Calculated properties

- Al1 As1 Ga1 P1 (Pm), uniaxial strain ∥ [010]: -3%: PET-MAD-S 1.6 (machine-learned potential) cell volume per atom 21.3 A^3/atom
- GeSi7 (R3m), -1% biaxial strain in the (0001) plane: Tersoff (force field) energy relative to the unstrained structure 2.724 meV/atom, ⟨σ∥⟩ (tension positive) -2.166 GPa
- AlB3N3P (Cm): GFN1-xTB (tight binding) calculated smallest direct gap 0.584 eV
- Ca1 Pt5 (P6/mmm): GGA-PBE formation enthalpy -0.50 eV per atom
- RuPtNi2Ge4 (Pm), +1.5% biaxial strain in the (010) plane, other dimensions held: GGA-PBEsol DOS within ~0.2 eV of EF 0.340 states/eV per atom
- Ge2 Ni1 Pt3 Si2 (Pm): GGA-PBE DOS within ~0.2 eV of EF 0.300 states/eV per atom
- Co1 Fe2 Ni2 (R3̄m): MACE-MPA-0 (machine-learned potential) Hill shear modulus 53.18 GPa, Young's modulus E in the Hill approximation 144.1 GPa, C11 273.1 GPa, C12 119.0 GPa, C13 101.2 GPa, C33 304.2 GPa
- C6 Ta5 Ti1 (C2/m), biaxially strained by +3% in the (001) plane, cell otherwise fixed: r²SCAN calculated energy gap 0.00 eV